Simulation summary

Crystal & Symmetry & Case & Theory & Formation energy [eV atom⁻¹] & experiment \\
\hline
ZnSO$_4$ & P$\bar{4}$2$_1$c & NM calculation & DFT-r2SCAN & -1.53 & ZnSO4 (Pnma): formation enthalpy = -233.4 kcal/mol (291 K) \\